Simulation summary

At the DFT (r2SCAN) level, the V_In⁰ defect (site 1 of 2) in tetragonal ordered Zr₃In₀.₇₅Ga₀.₂₅ (P4/mmm) (32 atoms per supercell) shows a density of states within about 0.4 eV of the Fermi level of 0.939 states/eV per atom.
At the DFT-PBEsol level, the (100) surface plane of orthorhombic Hf₂N₂Se (Immm) (film 12.4 angstroms in thickness) shows an electron affinity of 3.4 eV.
According to DFT (LDA), the Sn_Ga defect (next to 1 As, 2 P and 1 Sb) in orthorhombic Ga₃PAsSb (Pmn2₁) (substitution level 1/12) (remark: doubtful: it includes the strain energy of another functional's geometry) has a substitution energy of 1.1 eV.
According to DFT (LDA), a neutral Ni vacancy in VMnIrNi (Pmmm) (32-atom cell, from the pure elements) (remark: doubtful) has a formation energy of 3.0 eV.
According to DFT-PBEsol, the La_Al⁰ defect in orthorhombic AlRu₂La₂ (Immm) (35 atoms per supercell) has a density of states within about 0.4 eV of the Fermi level of 0.680 states/eV per atom.
According to DFT (r2SCAN), the (110) surface of Rh5Cu (P4/mmm) (5.7 Å film) has a mean distance to the nearest neighbour of 2.592 Å, a distance between the film's outermost nuclei of 3.707 Å and a shortest distance between two atoms of 2.552 Å.
At the EAM (force field) level, the (001) surface plane of orthorhombic NiPdCo₃ (Cmcm) (film 6.0 angstroms in thickness) shows a surface energy of 1.7 J/m².
According to MS1, NiAs-type titanium monoselenide has a density of states within about 0.4 eV of the Fermi level of 0.616 states/eV per atom.
At the MS1 level, Sn4S7Te (Pm) (remark: doubtful: it includes the strain energy of another functional's geometry) shows a formation energy of -0.3 eV per atom.
According to r2SCAN+SOC, the (110) surface plane of tetragonal InIr₈ (I4/mmm) (film 11.6 angstroms in thickness) has a density of states within about 0.2 eV of the Fermi level of 1.129 states/eV per atom.
At the SCAN+rVV10 level, the Se_Te defect (site 1 of 3) in rhombohedral Sb₄Te₃ (R3̄m) (with 16.7% selenium) shows a calculated gap between filled and empty levels of 0.000 eV.
At the hybrid DFT (HSE06) level, the (001) surface plane of orthorhombic YGeBi (Cmcm) (film 10.4 angstroms in thickness) shows a calculated band gap of 0.0 eV.
According to DFT-PBEsol, the V_La⁰ defect (14-fold site) in tetragonal La₂O (P4/mmm) (supercell of 24 atoms, under lanthanum-rich conditions) has a formation energy of 2.0 eV.
According to DFT (r2SCAN), orthorhombic SrBaGe₃ (Cmcm) has a lattice constant a of 4.927 Å, a lattice constant b of 27.45 Å, a lattice constant c of 4.222 Å, a density of 5.151 g/cm³, a mean distance to the nearest neighbour of 2.900 Å and a shortest distance between two atoms of 2.527 Å.
At the DFT-PBEsol level, orthorhombic IrCoLa (Imma) shows a volume of 17 Å³ per atom.
According to hybrid DFT (HSE06), a 2D sheet of PtHfSe₂Te₂ (remark: doubtful) has an electron affinity of 4.6 eV.
According to DFT-PBEsol, the Pd_Au⁰ defect in tetragonal ZnAu₂Pd₉ (P4/mmm) (24 atoms per supercell) has a density of states within about 0.4 eV of the Fermi level of 1.188 states/eV per atom.
According to DFT-PBEsol, Sn substituting for Ga in InGa2AlSb4 (P-42m) (1 in 8) (remark: doubtful) has a substitution energy of 0.8 eV.
At the DFT (r2SCAN) level, monoclinic AlZn₂Ba₂ (C2/m) shows a lattice constant a of 11.51 Å, a lattice constant b of 5.037 Å, a lattice constant c of 11.64 Å, a density of 4.815 g/cm³, a mean distance to the nearest neighbour of 2.928 Å and a β of the conventional cell of 117.9 °.
At the SOGGA level, the (110) surface plane of monoclinic Sn₅S₆ (C2/m) (film 11.8 angstroms in thickness) (remark: doubtful: it includes the strain energy of another functional's geometry) shows a surface energy of 0.1 J/m².
At the hybrid DFT (HSE06) level, tetragonal Sn₄CdTe₅ (I4/mmm) shows a density of states within about 0.4 eV of the Fermi level of 0.071 states/eV per atom.
At the SOGGA11-X level, the Heᵢ⁰ defect in cubic Ba₃SiO₅ (tribarium silicate) (P4̄3m) (36 atoms per supercell) (remark: doubtful: the cells may differ in a second way, such as a distortion that only some of them made, so their differences needn't come from the stated change) shows a calculated widest gap near the Fermi level of 6.572 eV and a calculated gap between filled and empty levels of 6.572 eV.
At the DFT (r2SCAN) level, the (101̄0) surface plane of hexagonal Al₆FeGe₂ (P6̄2m) (film 17.5 angstroms in thickness) shows a work function of 4.0 eV.
According to DFT (r2SCAN), the Pd_Ge⁰ defect in orthorhombic Pd₄Ge (Cmmm) (supercell of 30 atoms, under germanium-rich conditions) has a formation energy of 3.4 eV.